Ba2CaPd3O6 (space group Fmmm), Ca on Pd's site, site 16n at 0.16 0 0.15, in the growth that favours it most
functional: r2SCAN with HSE06 band edges
formation energy with Fermi level in mid gap: 1.78 eV

CdSiP2 chalcopyrite, Si_i center, at the allowed chemical potentials that minimize its formation energy
functional: r2SCAN with HSE06 band edges
remark: further charges may be stable
formation energy with Fermi level in mid gap: 3.90 eV

β-BeO, V_O center, at the allowed chemical potentials that minimize its formation energy
functional: r2SCAN with HSE06 band edges
remark: further charges may be stable
formation energy with Fermi level in mid gap: 1.93 eV

Ruddlesden-Popper K3Zn2F7, S_F center, lattice site 4e (0, 0, 0.31), growth environment where the defect forms most readily
functional: r2SCAN with HSE06 band edges
remark: further charges may be stable
formation energy with Fermi level in mid gap: 2.49 eV

ordered ZnSiAs0.5P1.5 (space group C2, no. 5), P_As center, at the allowed chemical potentials that minimize its formation energy
functional: r2SCAN with HSE06 band edges
formation energy with Fermi level in mid gap: -0.03 eV

SrLa2O4 (space group Fd-3m, no. 227), Zr_La center, at the allowed chemical potentials that minimize its formation energy
functional: r2SCAN with HSE06 band edges
remark: further charges may be stable
formation energy with Fermi level in mid gap: -1.26 eV

Ba2TeSe2 (space group I4/mmm), O on Se's site, in the growth that favours it most
functional: r2SCAN+rVV10 with HSE06 band edges
remark: further charges may be stable
formation energy with Fermi level in mid gap: 1.25 eV

MgZn2Se3 (space group Cc, no. 9), H_i center, at the allowed chemical potentials that minimize its formation energy
functional: r2SCAN with HSE06 band edges
formation energy with Fermi level in mid gap: 2.00 eV

Ca3In2Si3O12 garnet, N_O center, at the allowed chemical potentials that minimize its formation energy
functional: r2SCAN with HSE06 band edges
formation energy with Fermi level in mid gap: 2.91 eV

Tl3SbS3 (space group R3m, no. 160), V_Sb center, at the allowed chemical potentials that minimize its formation energy
functional: r2SCAN+rVV10 with HSE06 band edges
remark: further charges may be stable
formation energy with Fermi level in mid gap: 1.10 eV

2H-WS2 (space group P63/mmc, no. 194), O_S center, at the allowed chemical potentials that minimize its formation energy
functional: r2SCAN+rVV10 with HSE06 band edges
formation energy with Fermi level in mid gap: 0.45 eV

Ba2Sn (space group Pnma, no. 62), V_Ba center, 4c position, (x, y, z) = (0.02, 0.25, 0.18), growth chemical potentials minimizing the defect's E_form
functional: r2SCAN with HSE06 band edges
formation energy with Fermi level in mid gap: 1.40 eV

K2Sn(NH2)6 (space group R-3, no. 148), O_N center, chemical potentials set by the host's decomposition products
functional: r2SCAN with HSE06 band edges
remark: further charges may be stable
formation energy with Fermi level in mid gap: 0.27 eV

K2LiInAs2 (space group Cmce), C on As's site, site 8e at 0.25 0.4 0.25, in the growth that favours it most
functional: r2SCAN+rVV10 with HSE06 band edges
formation energy with Fermi level in mid gap: 3.34 eV

8H-SiC (space group P63mc), Al on C's site, site 2b at 1/3 2/3 0.22, in the growth that favours it most
functional: r2SCAN with HSE06 band edges
remark: further charges may be stable
formation energy with Fermi level in mid gap: 7.27 eV

Ca(OH)Cl (space group P63mc, no. 186), Cl_O center, at the allowed chemical potentials that minimize its formation energy
functional: r2SCAN with HSE06 band edges
formation energy with Fermi level in mid gap: 2.21 eV

SbPS4 (space group P-1, no. 2), Sb_S center, Wyckoff 2i, x = 0.2, y = 0.87, z = 0.75, growth conditions giving the defect its lowest formation energy
functional: r2SCAN+rVV10 with HSE06 band edges
formation energy with Fermi level in mid gap: 1.23 eV

Tm6UO12 (space group R-3, no. 148), N_O center, 18f site at (0.03, 0.2, 0.89), most favorable growth conditions for the defect
functional: r2SCAN with HSE06 band edges
remark: further charges may be stable
formation energy with Fermi level in mid gap: 2.93 eV

BiInTe2 (space group R3m), Te vacancy, site 3a at 0 0 0.59, in the growth that favours it most
functional: r2SCAN+rVV10 with HSE06 band edges
remark: further charges may be stable; The perfect crystal gains by a distortion that a defect or a carrier set off in another calculation, so it is probably unstable at 0 K, and these numbers are for the undistorted form
formation energy with Fermi level in mid gap: 1.02 eV

ThOSe (space group P4/nmm, no. 129), Se_O center, at the allowed chemical potentials that minimize its formation energy
functional: r2SCAN with HSE06 band edges
formation energy with Fermi level in mid gap: 2.61 eV

LaZnSbO (space group P4/nmm, no. 129), Sb_O center, at the allowed chemical potentials that minimize its formation energy
functional: r2SCAN with HSE06 band edges
formation energy with Fermi level in mid gap: 4.77 eV

Ca2MgO3 (space group P-3m1, no. 164), F_O center, 2d (1/3, 2/3, z) with z = 0.85, growth limit where the defect's ΔHf is lowest
functional: r2SCAN with HSE06 band edges
formation energy with Fermi level in mid gap: -0.71 eV

RbBiCr4O14 (space group P21/c, no. 14), V_O center, 4e site (0.13, 0.22, 0.87), in equilibrium with the decomposition products of the host
functional: r2SCAN with HSE06 band edges
remark: further charges may be stable
formation energy with Fermi level in mid gap: 0.95 eV

MgO, Zn_Mg center, at the allowed chemical potentials that minimize its formation energy
functional: r2SCAN with HSE06 band edges
formation energy with Fermi level in mid gap: 0.27 eV